Simulation summary

Calculations on monoclinic Co1 Ni2 Se4 [C2/m] (+1% biaxial strain parallel to (010)) with PBEsol+DMFT yield a largest persistent d-electron local moment in the paramagnet of 0.247 μ_B, a maximum short-time (τ = 0) d-shell moment of 1.433 μ_B and a quasi-particle mass in units of the bare band mass of 1.366.
With HSE06+D3(BJ), we obtain for trigonal Nb1 S6 Se4 Sn4 [P3m1] an atomic volume of 22 Å³/atom.
Calculations on Rh3IrAl4 [P4/mmm] with HSE12s yield an atomic volume of 13 Å³/atom.
With PBEsol, we obtain for tetragonal F1 Nb1 O3 Tl2 [I4mm] (-1% strain applied along the [100] axis) an atomic volume of 16 Å³/atom.
Calculations on trigonal Bi2 P2 Ta1 Ti3 [P3m1] with LDA yield a lowest optical-branch frequency at the BZ center (negative for an imaginary mode) of 73.74 cm-1.
With r2SCAN+D3(BJ), we obtain for rhombohedral K2 O1 [R-3m] (remark: doubtful) a reciprocal of the direction-averaged inverse hole effective mass of 4.970 mₑ.
With PBEsol+DMFT, we obtain for L12 FePt3 [Pm-3m] (at 5 GPa) (remark: not the ground state) a largest persistent d-electron local moment in the paramagnet of 2.890 μ_B and a maximum short-time (τ = 0) d-shell moment of 3.034 μ_B.
Calculations on monoclinic S1 Se4 Te1 W3 [Cm] (P = 4 GPa) with rev-vdW-DF2 yield a calculated smallest direct gap of 1.379 eV.